formula & symmetry & theory & remark & ΔE$_{mix}$ vs. R-3m AgCoS$_{2}$ and R-3m AgCoSe$_{2}$ [meV per atom] \\
\hline
Co$_{3}$Ag$_{3}$Se$_{5}$S & Cm, No. 8 & r2SCAN+rVV10 & doubtful: the cell and its end members may not have kept one structure & 5.898 \\